First-principles data

When amorphous B0.52Al0.48O0.91N0.39 is calculated with r2SCAN with HSE06's shift (remark: a learned potential made the glass), the computed Tauc gap is 5.35 eV and the n(633 nm) is 1.693.

When Nb19.9La12.2O67.9 glass is calculated with r2SCAN with HSE06's shift (remark: a learned potential made the glass), the computed Tauc gap is 4.43 eV and the n(633 nm) is 2.133.

We ran r2SCAN with HSE06's shift on Nb12.9Al12.2La9.8O65.2 glass (remark: a learned potential made the glass) and found that its computed Tauc gap is 4.65 eV and its n(633 nm) is 2.004.

When Ge5Sb2Te3 glass is calculated with r2SCAN with HSE06's shift (remark: a learned potential made the glass; this method failed a lab check: Tauc gap, between like materials), the computed Tauc gap is 0.327 eV.

When B-doped SiO2 glass (22 cation % B) is calculated with r2SCAN with HSE06's shift (remark: a learned potential made the glass), the computed Tauc gap is 8.46 eV and the n(633 nm) is 1.451.

When amorphous Ge13Se62Te25 is calculated with r2SCAN with HSE06's shift (remark: a learned potential made the glass; this method failed a lab check: Tauc gap, between like materials), the computed Tauc gap is 1.15 eV.

When germanium-silicon-antimony-sulfur glass (24 at.% Ge, 10 at.% Si, 36 at.% Sb and 30 at.% S) is calculated with r2SCAN with HSE06's shift (remark: a learned potential made the glass; this method failed a lab check: Tauc gap, between like materials), the computed Tauc gap is 0.491 eV.

When Si19.5Al14.7Zr6.5O29.6N29.6 glass is calculated with r2SCAN with HSE06's shift (remark: a learned potential made the glass), the computed Tauc gap is 3.69 eV and the n(633 nm) is 1.973.

When La18.5Zr11.5Hf7O59.9N3.2 glass is calculated with r2SCAN with HSE06's shift (remark: a learned potential made the glass), the computed Tauc gap is 4.20 eV and the n(633 nm) is 2.137.

When (Hf0.5Ti0.3Zr0.2)O2 glass is calculated with r2SCAN with HSE06's shift (remark: a learned potential made the glass), the computed Tauc gap is 4.41 eV and the n(633 nm) is 2.175.

We ran r2SCAN with HSE06's shift on amorphous Si80B15Ca5 oxide (remark: a learned potential made the glass) and found that its computed Tauc gap is 7.27 eV and its n(633 nm) is 1.489.

We ran r2SCAN with HSE06's shift on Si23.7B17.9O26.9N31.6 glass (remark: a learned potential made the glass) and found that its computed Tauc gap is 4.96 eV and its n(633 nm) is 1.774.

We ran r2SCAN with HSE06's shift on germanium-antimony-sulfur glass (47 at.% Ge, 23 at.% Sb and 30 at.% S) (remark: a learned potential made the glass; this method failed a lab check: Tauc gap, between like materials) and found that its computed Tauc gap is 0.398 eV.

When Hf30.4Al9.6O30N30 glass is calculated with r2SCAN with HSE06's shift (remark: a learned potential made the glass), the computed Tauc gap is 3.30 eV and the n(633 nm) is 2.380.

When amorphous B65Ba27Al8 oxide is calculated with r2SCAN with HSE06's shift (remark: a learned potential made the glass), the computed Tauc gap is 6.36 eV and the n(633 nm) is 1.626.

We ran r2SCAN with HSE06's shift on Si17.6B11.7P5.2O65.6 glass (remark: a learned potential made the glass) and found that its computed Tauc gap is 7.95 eV and its n(633 nm) is 1.488.